Calculated properties

crystal  symmetry  system  theory  remark  result
carbon-doped oxide (SiCOH) with one CH3 for every three Si (amorphous Si30C10O55H30 model)  -  reaction Si-CH3 + HF → Si-F + CH4 of one molecule with one Si-CH3 bond, cleavage product of one typical scissile bond (1.83 Å), from attack at Si bearing 3 O and 1 C, leaving-group C attached to 3 H and 1 Si at 110°, 111° and 112° to the original bond  r2SCAN+rVV10  the glass is a bond-switching model  Si–F_mol distance at the attacked Si 1.58 Å
LuF + F⁺ + 2e⁻ channel in the electron ionization of gas-phase LuF2  -  -  B2GP-PLYP-D3(BJ)//ωB97X-D3(BJ)  not checked against measurements  thermochemical reaction threshold ΔE(0 K) 23.13 eV
gas-phase abstraction Ir(MeCp)(chd) + CH3 → Ir(cyclo[C(CH2)CHCHCHCH])(chd) + CH4  -  chd: 1,3-cyclohexadiene  ωB97X-D3(BJ)  -  molar activation entropy from infinitely separated reactants along the doublet reaction path at 1 bar and 298 K -143.9 J/(mol K); zero-point vibrational energy contribution to the enthalpy of activation from separated reactants along the doublet path -2.4 kJ mol⁻¹
crystalline silicon (Fd-3m) with 9.2×10²⁰ cm⁻³ of antimony impurities occupying 1.85% of the lattice sites  -  periodically repeated neutral dopants, lattice constants fixed at the undoped r2SCAN values, no SOC  r2SCAN  not checked against measurements  VBM shift upon doping, with host-core alignment -0.047 eV; band-unfolding weight of the VBM state 99 %; atom-projected weight of Sb at the valence band edge E_V 3.9 %; shift of the conduction band minimum on doping, referenced to the host atomic cores -0.066 eV; Bloch character retained by the conduction band edge 99 %; Sb-projected weight of the conduction-band edge 4.8 %
hexafluoroacetylacetone (enol) adsorbed on bare NiAl(110)  -  coverage 1.08 per nm², intact  r2SCAN+rVV10  this method missed its lab check  electronic adsorption energy ΔE_ads, exothermic negative -1.62 eV
ZnF2(110)  -  reaction Zn* + F* + SiI4(g) → ZnI* + SiFI3(g) at a top Zn atom (originally bonded to 5 F), 1.65 nm² cell  r2SCAN+rVV10  not checked against measurements  ΔE_rxn for the ligand-uptake step -1.04 eV
cubic Ge  Fd-3m  Ar interstitial at an extrinsic (111) SF, charge state 0  PBEsol on rescaled r2SCAN geometries (VASP)  not checked against measurements  segregation energy E_seg for the most favourable site at or adjacent to the fault (negative for binding) -1.294 eV
H_i in a-In-Si-O (In:Si = 5:1)  -  charge -1, hydroxyl O bonded to In at 2.16, 2.19 and 2.29 Å, next O at 1.54 Å from H  r2SCAN  a learned potential made the glass; this method's wavenumbers just missed their lab check  harmonic vibrational frequency of the O-H stretch 2637 cm⁻¹; d_O-H 1.021 Å; Bader atomic charge of H 0.62 e
[Ca(C2H4O7P2)(H2O)4]²⁻ dissolved in water  -  distorted pentagonal bipyramidal, singlet, ligand bound by 3 phosphoryl O, protonated at alcohol O; ligand, in any protonation state: 1-hydroxyethane-1,1-diphosphonate  B3LYP-D4/C-PCM with no outer waters  -  largest harmonic wavenumber 3857 cm⁻¹
rocksalt SnP  Fm-3m  r²SCAN geometry  HSE06  -  average Fermi velocity 15.6 ×10⁵ m/s
an antiparallel bilayer of HfSe2 sliding from AbC AcB to AbC BaC stacking  -  at -4% biaxial strain, sites lettered from the bottom, anions in capitals  optB86b-vdW  not checked against measurements  lattice constant (fixed at the monolayer value under this strain) 3.579 Å; 2D stiffness coefficient C11 of a single layer 87.5 N/m; 2D stiffness coefficient C12 of a single layer 23.7 N/m
m-HfO2  -  C_i, +1 charge state, S = 1/2, symmetry close to C1  r2SCAN on HSE06 geometries  -  total net spin on carbon atoms 0.61 electrons; total net spin on hafnium atoms 0.11 electrons; total net spin on oxygen atoms 0.29 electrons
AlMe2Cl adsorbed on fluorinated hexagonal La2O3(0001), with 15.0 F per nm²  -  0.83 intact molecules per nm²  r2SCAN+rVV10  not checked against measurements; one of several forms of this termination; counts from the monomer, though the vapour can be largely dimers; the surface is metastable, as it has a lower form  electronic adsorption energy ΔE_ads, exothermic negative -1.76 eV
In-Ga-Zn oxide (amorphous, 3:1:2 metal atomic ratio)  -  In atom (bonded to 5 O; 3.30 Å from the defect) at an O vacancy holding two H (charge 0; as two H on metals; the missing O was bonded to 4 In; nearest metals In at 1.9 Å, In at 2.2 Å, In at 2.4 Å, In at 2.4 Å and Ga at 3.4 Å)  r2SCAN  not checked against measurements; a learned potential made the glass; with the core hole its sign may differ  initial-state contribution to the In 1s binding energy shift from the average over In atoms in the defect-free film 0.01 eV; initial-state chemical shift of the In 1s XPS binding energy from the same atom's defect-free value -0.19 eV
gaseous W(OH)2F4  -  -  ωB97X-D3(BJ)  -  dipole moment μ 3.25 D
Ta single atom on pristine GaS monolayer, free-standing  -  -  rev-vdW-DF2 on r2SCAN+rVV10 geometries  not checked against measurements; a trap on the path costs more to leave  barrier to cross the sheet from its landing position 0.29 eV